Relaxed structures from a DFT study of SiMe3(NHSiMe3) adsorbed on hydroxylated monoclinic HfO2(-111), with 2.3 terminal OH, 2.3 bridging OH and 2.3 H2O per nm²

They can include metastable forms and reference structures, such as a clean host or a free molecule. Learned potentials proposed many of the starting structures, and made any amorphous part.

A slab (C6H43Hf36NO84Si2), relaxed in r2SCAN+rVV10 with the first 54 atoms held:
172
Lattice="11.8704 0 0 -4.9449 11.0328 0 0 0 35" pbc="T T F"
H 5.781 0.335 5.001
H 0.175 4.016 5.002
H 6.436 7.677 5
H 2.74 1.61 5.149
H 3.403 8.965 5.148
O 3.085 2.509 5.249
H 2.27 3.106 5.204
H 9.008 5.277 5.155
H 8.532 6.772 5.204
O 3.746 9.864 5.249
H 2.93 10.46 5.204
O -2.521 6.178 5.25
O 6.57 0.337 5.549
O 7.226 7.679 5.548
O 0.965 4.016 5.55
H 7.351 2.435 5.778
H 1.745 6.111 5.779
H -3.86 9.795 5.774
O 7.866 3.129 6.224
O 2.26 6.805 6.224
O -3.345 10.486 6.223
O 10.631 0.476 6.784
O 5.026 4.154 6.785
O -0.58 7.831 6.784
O 4.208 0.469 6.934
O -1.397 4.146 6.936
O 4.867 7.824 6.936
Hf 9.511 2.274 7.338
Hf 3.906 5.952 7.338
Hf -1.699 9.63 7.337
Hf 3.778 2.548 7.42
Hf -1.828 6.225 7.42
Hf 4.438 9.903 7.42
O 8.237 0.675 7.487
O 2.632 4.353 7.487
O -2.974 8.031 7.483
Hf 6.253 0.118 7.598
O 1.75 1.951 7.561
Hf 0.649 3.796 7.598
O 8.016 5.628 7.565
Hf 6.913 7.473 7.598
O 2.41 9.307 7.561
Hf 0.501 0.396 7.899
Hf 6.766 4.074 7.9
Hf 1.161 7.751 7.899
O 5.815 2.093 8.199
O 0.21 5.771 8.199
O 6.476 9.449 8.198
O -0.583 2.231 8.48
O 5.682 5.909 8.48
O 0.077 9.586 8.479
O 8.479 3.11 8.806
O 2.873 6.789 8.806
O -2.731 10.466 8.805
O 3.736 2.839 9.458
O -1.868 6.524 9.466
O 4.398 10.195 9.458
O 6.616 0.159 9.839
O 1.011 3.84 9.84
O 7.28 7.516 9.842
O 0.205 0.288 10.021
O 6.471 3.971 10.02
O 0.864 7.647 10.022
Hf 5.461 1.993 10.358
Hf -0.148 5.676 10.368
Hf 6.126 9.347 10.358
O 4.207 0.413 10.619
Hf -0.265 2.289 10.615
O -1.399 4.093 10.613
Hf 6 5.97 10.621
O 4.867 7.769 10.612
Hf 0.392 9.646 10.625
O 9.643 1.683 10.804
Hf 8.509 3.487 10.808
O 4.039 5.36 10.805
Hf 2.905 7.162 10.809
O -1.567 9.037 10.806
Hf -2.7 10.836 10.813
Hf 8.394 0.101 11.032
Hf 2.787 3.778 11.032
Hf -2.814 7.454 11.051
O 1.77 1.797 11.395
O 8.035 5.482 11.402
O 2.428 9.158 11.397
O 7.23 1.939 11.569
O 1.626 5.617 11.576
O -3.976 9.29 11.581
O 4.521 2.937 11.933
O 5.18 10.287 11.933
O -1.082 6.622 11.956
O -0.258 2.622 12.626
O 6.008 6.31 12.637
O 0.394 9.968 12.648
O 8.828 3.534 12.936
O 3.222 7.212 12.943
O -2.373 10.887 12.956
O 8.036 0.001 13.17
O 2.429 3.669 13.164
O -3.176 7.345 13.201
Hf 1.473 1.698 13.525
Hf 7.744 5.373 13.529
Hf 2.139 9.05 13.52
Hf 7.591 1.962 13.786
Hf 1.984 5.624 13.794
Hf -3.616 9.31 13.81
O 0.24 0.13 13.88
O 5.599 1.408 13.887
O 6.504 3.809 13.884
O -0.005 5.08 13.873
O 6.268 8.76 13.899
Hf 4.464 3.225 13.962
Hf -1.125 6.898 14.008
O 0.918 7.481 13.954
Hf 5.131 10.58 13.961
Hf -1.275 3.493 14.093
Hf 4.987 7.175 14.104
Hf -0.616 10.859 14.123
O 9.624 1.618 14.485
O 4.024 5.29 14.477
O -1.569 8.953 14.489
O 3.22 1.644 14.616
O 9.481 5.287 14.632
O 3.89 8.996 14.602
O 0.384 2.659 15.185
O 6.644 6.326 15.204
O 1.126 10.068 15.182
H 1.624 10.84 15.523
H 0.903 3.396 15.579
H 7.154 7.034 15.638
O 7.245 1.628 15.836
O 1.645 5.112 15.808
O -3.971 9.045 15.858
H 5.955 2.626 16.192
O 5.157 3.237 16.162
H 5.526 4.129 16.244
H 0.275 6.042 16.187
O -0.495 6.678 16.194
H 6.604 9.973 16.194
O 5.795 10.581 16.162
H 11.098 0.442 16.263
H 8.046 1.62 16.367
H 2.438 5.078 16.352
H -3.213 9.044 16.447
H -1.506 10.292 16.367
H 2.918 7.175 16.477
H -0.147 7.459 16.681
H 4.559 0.522 16.996
H 1.033 9.229 16.969
H 3.899 8.491 17.132
C -1.193 10.863 17.251
C 3.36 7.577 17.392
H 2.895 0.429 17.564
H 4.077 6.848 17.781
N 0.738 8.789 17.846
H -2.24 7.764 17.928
Si -0.649 9.599 18.524
H 0.902 5.703 18.566
Si 2.022 7.923 18.653
C -2.033 8.373 18.812
H -2.957 8.878 19.108
C 1.325 6.336 19.35
H -1.774 7.676 19.614
H 3.146 9.876 19.696
H 2.099 5.762 19.867
C 2.815 8.895 20.044
H 5.497 0.117 20.058
H 0.531 6.537 20.075
C -0.293 10.463 20.142
H 3.696 8.359 20.407
H 3.777 0.009 20.45
H 2.15 9.047 20.894
H -0.073 9.757 20.945

A slab (C6H43Hf36NO84Si2), relaxed in r2SCAN+rVV10 with the first 54 atoms held:
172
Lattice="11.8704 0 0 -4.9449 11.0328 0 0 0 35" pbc="T T F"
H 5.781 0.335 5.001
H 0.175 4.016 5.002
H 6.436 7.677 5
H 2.74 1.61 5.149
H 3.403 8.965 5.148
O 3.085 2.509 5.249
H 2.27 3.106 5.204
H 9.008 5.277 5.155
H 8.532 6.772 5.204
O 3.746 9.864 5.249
H 2.93 10.46 5.204
O -2.521 6.178 5.25
O 6.57 0.337 5.549
O 7.226 7.679 5.548
O 0.965 4.016 5.55
H 7.351 2.435 5.778
H 1.745 6.111 5.779
H -3.86 9.795 5.774
O 7.866 3.129 6.224
O 2.26 6.805 6.224
O -3.345 10.486 6.223
O 10.631 0.476 6.784
O 5.026 4.154 6.785
O -0.58 7.831 6.784
O 4.208 0.469 6.934
O -1.397 4.146 6.936
O 4.867 7.824 6.936
Hf 9.511 2.274 7.338
Hf 3.906 5.952 7.338
Hf -1.699 9.63 7.337
Hf 3.778 2.548 7.42
Hf -1.828 6.225 7.42
Hf 4.438 9.903 7.42
O 8.237 0.675 7.487
O 2.632 4.353 7.487
O -2.974 8.031 7.483
Hf 6.253 0.118 7.598
O 1.75 1.951 7.561
Hf 0.649 3.796 7.598
O 8.016 5.628 7.565
Hf 6.913 7.473 7.598
O 2.41 9.307 7.561
Hf 0.501 0.396 7.899
Hf 6.766 4.074 7.9
Hf 1.161 7.751 7.899
O 5.815 2.093 8.199
O 0.21 5.771 8.199
O 6.476 9.449 8.198
O -0.583 2.231 8.48
O 5.682 5.909 8.48
O 0.077 9.586 8.479
O 8.479 3.11 8.806
O 2.873 6.789 8.806
O -2.731 10.466 8.805
O 3.736 2.845 9.465
O -1.867 6.519 9.458
O 4.397 10.195 9.458
O 6.617 0.162 9.84
O 1.015 3.838 9.842
O 7.277 7.516 9.839
O 0.206 0.293 10.02
O 6.469 3.969 10.022
O 0.864 7.644 10.021
Hf 5.458 1.998 10.367
Hf -0.14 5.669 10.359
Hf 6.121 9.348 10.358
O 4.206 0.415 10.613
Hf -0.265 2.292 10.622
O -1.398 4.091 10.611
Hf 5.997 5.969 10.625
O 4.867 7.768 10.616
Hf 0.396 9.645 10.616
O 9.644 1.682 10.806
Hf 8.511 3.483 10.809
O 4.038 5.36 10.806
Hf 2.905 7.159 10.813
O -1.567 9.039 10.805
Hf -2.701 10.842 10.808
Hf 8.392 0.1 11.033
Hf 2.791 3.776 11.05
Hf -2.816 7.457 11.031
O 1.769 1.804 11.402
O 8.034 5.481 11.392
O 2.43 9.153 11.396
O 7.231 1.939 11.575
O 1.629 5.612 11.581
O -3.98 9.294 11.571
O -1.085 6.608 11.934
O 5.181 10.291 11.934
O 4.523 2.942 11.954
O -0.257 2.632 12.639
O 5.999 6.294 12.645
O 0.402 9.981 12.627
O 8.831 3.533 12.942
O -2.382 10.89 12.937
O 3.233 7.211 12.956
O 2.428 3.667 13.198
O -3.172 7.356 13.169
O 3.089 11.025 13.167
Hf 1.48 1.696 13.529
Hf 7.747 5.372 13.513
Hf 2.134 9.053 13.525
Hf 7.59 1.949 13.796
Hf 1.989 5.633 13.807
Hf -3.619 9.316 13.787
O 0.24 0.131 13.886
O 5.601 1.406 13.88
O 6.522 3.805 13.943
O 0.003 5.083 13.902
O 0.899 7.486 13.878
O 6.259 8.762 13.893
Hf 4.479 3.222 14.003
Hf -1.134 6.901 13.963
Hf 5.125 10.579 13.963
Hf -1.277 3.496 14.109
Hf 4.989 7.177 14.128
Hf -0.615 10.849 14.094
O 9.631 1.61 14.477
O 4.036 5.274 14.479
O -1.585 8.973 14.486
O 3.218 1.612 14.633
O -2.377 5.316 14.606
O 3.878 8.998 14.618
O 0.383 2.647 15.203
O 6.746 6.386 15.164
O 1.045 10.016 15.187
H 7.24 7.159 15.512
H 0.893 3.352 15.64
H 1.562 10.749 15.584
O 7.252 1.471 15.814
O -3.963 8.977 15.838
O 1.642 5.365 15.856
H 5.878 2.417 16.203
O 5.107 3.052 16.204
H 0.345 6.297 16.194
O -0.465 6.903 16.162
H 6.618 9.978 16.197
O 5.817 10.586 16.166
H 11.126 0.447 16.254
H -0.108 7.797 16.266
H 8.047 1.43 16.354
H 2.412 5.374 16.431
H -3.157 8.97 16.365
H 8.784 3.442 16.498
H 4.253 6.359 16.462
H 5.46 3.842 16.665
H 5.141 7.906 16.747
H 6.896 5.468 16.908
H 9.739 4.737 17.233
C 4.536 7.115 17.204
C 9.187 3.818 17.443
H 3.625 7.599 17.564
H 9.881 3.073 17.842
N 6.604 5.145 17.834
H 6.635 1.933 18.317
Si 7.778 4.131 18.638
Si 5.522 6.293 18.575
H 7.117 8.159 18.843
C 6.99 2.52 19.165
H 3.844 4.575 19.203
C 6.384 7.675 19.494
H 7.705 1.907 19.722
C 4.387 5.363 19.731
H 6.135 2.703 19.82
H 5.656 8.437 19.789
H 8.948 5.9 19.948
C 8.476 4.941 20.175
H 3.655 6.033 20.189
H 6.899 7.34 20.394
H 4.946 4.889 20.542
H 9.234 4.292 20.62
H 7.711 5.114 20.936

A slab (C6H43Hf36NO84Si2), relaxed in r2SCAN+rVV10 with the first 54 atoms held:
172
Lattice="11.8704 0 0 -4.9449 11.0328 0 0 0 35" pbc="T T F"
H 5.781 0.335 5.001
H 0.175 4.016 5.002
H 6.436 7.677 5
H 2.74 1.61 5.149
H 3.403 8.965 5.148
O 3.085 2.509 5.249
H 2.27 3.106 5.204
H 9.008 5.277 5.155
H 8.532 6.772 5.204
O 3.746 9.864 5.249
H 2.93 10.46 5.204
O -2.521 6.178 5.25
O 6.57 0.337 5.549
O 7.226 7.679 5.548
O 0.965 4.016 5.55
H 7.351 2.435 5.778
H 1.745 6.111 5.779
H -3.86 9.795 5.774
O 7.866 3.129 6.224
O 2.26 6.805 6.224
O -3.345 10.486 6.223
O 10.631 0.476 6.784
O 5.026 4.154 6.785
O -0.58 7.831 6.784
O 4.208 0.469 6.934
O -1.397 4.146 6.936
O 4.867 7.824 6.936
Hf 9.511 2.274 7.338
Hf 3.906 5.952 7.338
Hf -1.699 9.63 7.337
Hf 3.778 2.548 7.42
Hf -1.828 6.225 7.42
Hf 4.438 9.903 7.42
O 8.237 0.675 7.487
O 2.632 4.353 7.487
O -2.974 8.031 7.483
Hf 6.253 0.118 7.598
O 1.75 1.951 7.561
Hf 0.649 3.796 7.598
O 8.016 5.628 7.565
Hf 6.913 7.473 7.598
O 2.41 9.307 7.561
Hf 0.501 0.396 7.899
Hf 6.766 4.074 7.9
Hf 1.161 7.751 7.899
O 5.815 2.093 8.199
O 0.21 5.771 8.199
O 6.476 9.449 8.198
O -0.583 2.231 8.48
O 5.682 5.909 8.48
O 0.077 9.586 8.479
O 8.479 3.11 8.806
O 2.873 6.789 8.806
O -2.731 10.466 8.805
O 3.738 2.847 9.461
O -1.865 6.528 9.46
O 4.4 10.202 9.458
O 6.619 0.161 9.839
O 1.015 3.84 9.84
O 7.279 7.518 9.839
O 0.206 0.293 10.022
O 6.47 3.971 10.022
O 0.865 7.646 10.022
Hf 5.46 1.995 10.362
Hf -0.142 5.672 10.359
Hf 6.124 9.348 10.36
O 4.206 0.414 10.607
Hf -0.264 2.293 10.619
O -1.399 4.092 10.6
Hf 5.999 5.972 10.624
O 4.866 7.768 10.602
Hf 0.396 9.646 10.617
O 9.648 1.682 10.816
Hf 8.511 3.487 10.807
O 4.041 5.361 10.813
Hf 2.906 7.162 10.812
O -1.564 9.039 10.813
Hf -2.701 10.84 10.81
Hf 8.395 0.099 11.035
Hf 2.788 3.779 11.043
Hf -2.818 7.459 11.039
O 1.772 1.804 11.398
O 8.036 5.485 11.391
O 2.432 9.157 11.396
O 7.234 1.939 11.571
O 1.628 5.616 11.579
O -3.979 9.294 11.573
O 4.515 2.931 11.944
O -1.091 6.601 11.941
O 5.173 10.272 11.94
O -0.244 2.655 12.631
O 6.013 6.325 12.64
O 0.411 9.992 12.629
O 8.839 3.545 12.937
O -2.374 10.897 12.944
O 3.239 7.219 12.953
O 8.038 -0.001 13.177
O 2.43 3.673 13.192
O -3.17 7.36 13.189
Hf 1.483 1.702 13.525
Hf 7.75 5.377 13.515
Hf 2.143 9.056 13.524
O 0.229 0.147 13.834
Hf 7.594 1.961 13.788
Hf 1.996 5.642 13.804
Hf -3.611 9.329 13.805
O 5.606 1.409 13.887
O 6.512 3.809 13.877
O 0.009 5.09 13.917
O 0.902 7.494 13.867
O 6.275 8.77 13.94
Hf 4.476 3.225 13.981
Hf -1.129 6.904 13.971
Hf 5.13 10.586 13.972
Hf -1.273 3.503 14.1
Hf 4.998 7.184 14.129
Hf -0.608 10.854 14.097
O 9.632 1.628 14.477
O 4.037 5.282 14.474
O -1.569 8.971 14.483
O 3.223 1.623 14.639
O -2.381 5.309 14.633
O 3.882 8.995 14.627
O 0.381 2.646 15.204
O 6.696 6.309 15.166
O 1.052 10.018 15.195
H 0.897 3.345 15.642
H 1.57 10.74 15.604
H 7.196 6.98 15.654
O 7.253 1.591 15.826
O 1.663 5.404 15.859
O -3.921 9.203 15.861
H 11.073 0.54 16.236
H 5.96 2.537 16.178
O 5.171 3.168 16.168
H 0.376 6.321 16.189
O -0.442 6.919 16.162
H 6.654 10.092 16.194
O 5.815 10.659 16.155
H -0.097 7.818 16.257
H 8.053 1.619 16.359
H 5.556 4.031 16.397
H 2.439 5.418 16.426
H -3.135 9.183 16.413
H 4.361 6.496 16.486
H 8.592 3.885 16.721
H 8.779 6.784 17.069
H 5.463 7.784 17.077
C 4.606 7.154 17.33
H 3.752 7.812 17.509
C 8.895 3.842 17.77
H 9.974 4.019 17.82
C 8.496 6.842 18.122
H 8.701 2.838 18.157
H 3.326 4.227 18.212
H 7.719 7.603 18.229
N 6.266 4.941 18.484
H 5.978 3.971 18.556
Si 7.977 5.157 18.735
H -2.492 7.188 18.666
Si 4.937 6.022 18.793
C 3.428 4.945 19.032
H 2.511 5.537 19.077
H 3.494 4.369 19.959
H 6.144 7.694 20.192
C 5.243 7.085 20.299
C 8.415 4.982 20.548
H 4.407 7.77 20.464
H 9.496 5.035 20.699
H 8.07 4.026 20.949
H 7.958 5.774 21.145
H 5.359 6.474 21.197

A slab (C6H43Hf36NO84Si2), relaxed in r2SCAN+rVV10 with the first 54 atoms held:
172
Lattice="11.8704 0 0 -4.9449 11.0328 0 0 0 35" pbc="T T F"
H 5.781 0.335 5.001
H 0.175 4.016 5.002
H 6.436 7.677 5
H 2.74 1.61 5.149
H 3.403 8.965 5.148
O 3.085 2.509 5.249
H 2.27 3.106 5.204
H 9.008 5.277 5.155
H 8.532 6.772 5.204
O 3.746 9.864 5.249
H 2.93 10.46 5.204
O -2.521 6.178 5.25
O 6.57 0.337 5.549
O 7.226 7.679 5.548
O 0.965 4.016 5.55
H 7.351 2.435 5.778
H 1.745 6.111 5.779
H -3.86 9.795 5.774
O 7.866 3.129 6.224
O 2.26 6.805 6.224
O -3.345 10.486 6.223
O 10.631 0.476 6.784
O 5.026 4.154 6.785
O -0.58 7.831 6.784
O 4.208 0.469 6.934
O -1.397 4.146 6.936
O 4.867 7.824 6.936
Hf 9.511 2.274 7.338
Hf 3.906 5.952 7.338
Hf -1.699 9.63 7.337
Hf 3.778 2.548 7.42
Hf -1.828 6.225 7.42
Hf 4.438 9.903 7.42
O 8.237 0.675 7.487
O 2.632 4.353 7.487
O -2.974 8.031 7.483
Hf 6.253 0.118 7.598
O 1.75 1.951 7.561
Hf 0.649 3.796 7.598
O 8.016 5.628 7.565
Hf 6.913 7.473 7.598
O 2.41 9.307 7.561
Hf 0.501 0.396 7.899
Hf 6.766 4.074 7.9
Hf 1.161 7.751 7.899
O 5.815 2.093 8.199
O 0.21 5.771 8.199
O 6.476 9.449 8.198
O -0.583 2.231 8.48
O 5.682 5.909 8.48
O 0.077 9.586 8.479
O 8.479 3.11 8.806
O 2.873 6.789 8.806
O -2.731 10.466 8.805
O 3.737 2.846 9.466
O -1.869 6.519 9.459
O 4.397 10.193 9.457
O 6.615 0.163 9.84
O 1.014 3.838 9.842
O 7.276 7.515 9.84
O 0.206 0.292 10.021
O 6.47 3.971 10.022
O 0.863 7.643 10.021
Hf 5.456 1.999 10.369
Hf -0.142 5.67 10.36
Hf 6.122 9.348 10.358
O 4.205 0.415 10.613
Hf -0.264 2.292 10.619
O -1.398 4.091 10.611
Hf 5.997 5.969 10.626
O 4.867 7.768 10.621
Hf 0.395 9.645 10.615
O 9.643 1.684 10.805
Hf 8.51 3.486 10.808
O 4.037 5.36 10.805
Hf 2.904 7.158 10.812
O -1.568 9.037 10.804
Hf -2.701 10.841 10.809
Hf 8.392 0.101 11.031
Hf -2.817 7.455 11.036
Hf 2.791 3.776 11.051
O 1.77 1.803 11.401
O 8.032 5.481 11.399
O 2.429 9.153 11.394
O 7.231 1.943 11.573
O 1.628 5.611 11.58
O -3.979 9.291 11.573
O -1.089 6.609 11.937
O 5.182 10.294 11.931
O 4.523 2.946 11.958
O -0.257 2.629 12.634
O 6 6.29 12.648
O 0.399 9.979 12.626
O 8.827 3.54 12.942
O -2.383 10.889 12.938
O 3.226 7.208 12.953
O 2.427 3.666 13.199
O -3.175 7.35 13.181
O 3.089 11.028 13.16
Hf 1.479 1.695 13.529
Hf 7.743 5.372 13.525
Hf 2.129 9.054 13.522
Hf 7.587 1.948 13.791
Hf 1.986 5.631 13.804
Hf -3.619 9.317 13.791
O 0.238 0.132 13.886
O 5.598 1.403 13.868
O -0.005 5.084 13.891
O 0.897 7.485 13.878
O 6.258 8.764 13.884
Hf 4.48 3.22 14.012
O 6.52 3.806 13.953
Hf -1.137 6.899 13.969
Hf 5.123 10.584 13.96
Hf -1.278 3.494 14.1
Hf 4.983 7.186 14.115
Hf -0.616 10.848 14.095
O 9.63 1.617 14.477
O 4.033 5.275 14.486
O -1.586 8.971 14.486
O 3.215 1.61 14.634
O 9.486 5.306 14.635
O 3.877 9.003 14.605
O 0.38 2.655 15.201
O 6.71 6.394 15.185
O 1.046 10.015 15.183
H 7.207 7.16 15.541
H 0.889 3.368 15.627
H 1.568 10.75 15.578
O 7.251 1.431 15.794
O 1.624 5.341 15.849
O -3.975 8.993 15.838
H 5.904 2.361 16.191
O 5.123 2.988 16.205
H 0.349 6.287 16.186
O -0.452 6.905 16.156
H 6.608 9.975 16.189
O 5.803 10.579 16.16
H 11.103 0.441 16.268
H 8.052 1.446 16.327
H 3.993 6.649 16.327
H -0.088 7.796 16.258
H 2.38 5.336 16.442
H -3.188 8.983 16.392
H 8.633 3.825 16.604
H 5.449 3.755 16.725
H 6.386 5.583 16.882
H 5.025 7.957 17.005
C 4.242 7.225 17.227
H -2.831 6.806 17.423
H 3.345 7.785 17.5
C 8.748 3.69 17.683
N 6.239 5.238 17.84
H 9.815 3.743 17.92
H 3.313 4.075 17.904
H 8.383 2.698 17.956
Si 4.813 5.984 18.512
C 8.792 6.607 18.47
Si 7.802 5.026 18.591
C 3.483 4.698 18.787
H 8.241 7.465 18.864
H -2.13 6.532 19.009
H 2.531 5.152 19.077
H 3.779 4.018 19.591
C 5.101 6.877 20.129
H 5.95 7.563 20.079
C 7.594 4.5 20.373
H 4.213 7.47 20.366
H 6.812 3.744 20.481
H 8.528 4.057 20.729
H 7.357 5.334 21.035
H 5.264 6.191 20.961
